| Crystal | Symmetry | System | Method | Remark | Electron effective mass [m_e] | measured |
|---|---|---|---|---|---|---|
| Sn5Se2I6 | #12 | cell parameters taken from Pb5Se2I6 | r2SCAN+rVV10 | - | 0.43 | - |
| In2ZrI6 | #148 | - | rev-vdW-DF2 | - | 1.46 | - |
| COSe | R3m | at 4 GPa | rev-vdW-DF2 | - | 1.39 | - |
| ScOBr | #59 | - | HLE17 | doubtful | 1.95 | - |
| LaAsO4 | #88 | cell parameters taken from LaSbO4 | HSE06 hybrid DFT | - | 0.48 | - |
| AsS2 | #12 | - | GLLB-SC | - | 0.61 | - |
| Kr | #225 | at a pressure of 4 GPa | rVV10 | - | 0.35 | Kr (solid, Fm-3m) at ambient pressure: electron mass 0.5 m_e (from Wannier series of methyl iodide impurity, impurity absorption spectra) |
| Ca2GeS3 | #15 | - | DFT-LDA | - | 0.54 | - |
| LiNO3 | R-3c | +0.5% uniaxial strain along [1-100] | SCAN | doubtful | 3.93 | - |
| C6H4BBrO2 | C2/c | -0.75% biaxial strain in the (001) plane | DFT-LDA | - | 1.62 | - |
| ordered Hg0.5Zn0.5O | #166 | ε_biax = -1.6% in the (10-10) plane | SCAN | doubtful: a label or description may not fit the structure that was computed | 0.39 | - |
| W2MoSe6 | P-6m2 | at 0.5 GPa | r2SCAN+D3(BJ) | - | 0.58 | - |
| CaCu2S2 | #164 | - | v2-sregTM | - | 0.20 | - |
| LiLuTe2 | #166 | - | r2SCAN meta-GGA | - | 0.39 | - |
| C5H5NO | #92 | - | MS1 | doubtful | 6.18 | - |
| CaHfN2 | #59 | - | GLLB-SC | doubtful | 0.42 | - |
| KLi2Ag3O6 | C2/m | - | r2SCAN meta-GGA | - | 0.84 | - |
| rhombohedral perovskite BiAlO3 | - | uniaxial ε_[11-20] = +2.4%, ε⊥ = 0 | HSE06 hybrid DFT | - | 0.36 | - |
| SnSO3 | #11 | cell parameters taken from PbSO3 | r2SCAN meta-GGA | - | 0.69 | - |
| ScGe2SbTe5 | #156 | - | DFT-LDA | doubtful | 0.20 | - |
| RuIn3 | #136 | - | N12 | doubtful: the gap is so narrow that the bands may be inverted | 0.73 | - |
| WMoAs2Br2 | #156 | - | rev-vdW-DF2 | - | 0.46 | - |
| Y3GaO6 | Cmc21 | +2% biaxial strain in the (001) plane | HSE06 hybrid DFT | - | 0.45 | - |
| C3HClO3 | P21/c | - | r2SCAN+D3(BJ) | - | 4.16 | - |
| ordered AlP0.5As0.5 | #31 | - | PBEsol+D3(BJ) | - | 0.32 | - |
| TiSn3S8 | #166 | - | r2SCAN meta-GGA | - | 0.59 | - |
| Mg5ZnSSe5 | R3 | - | HSE06 hybrid DFT | - | 0.20 | - |
| BeCd5Te6 | P3m1 | - | TASK | - | 0.16 | - |
| KO | #194 | - | PBEsol+D3(BJ) | - | 1.13 | - |
| C10H16N2S2 | #2 | at a pressure of 1 GPa | BEEF-vdW | doubtful | 1.68 | - |
| SrTaAsO6 | #149 | - | r2SCAN meta-GGA | - | 0.63 | - |
| CaPbTe2 | #123 | - | GLLB-SC | - | 0.15 | - |